Within rVV10, SnZnTe₂ in P3m1 is found to have a volume of 35 Å^3/atom.
Hf₂Zr₃NbN₆ in P6̄m2 was studied in r²SCAN, where its volume equals 12 Å^3/atom.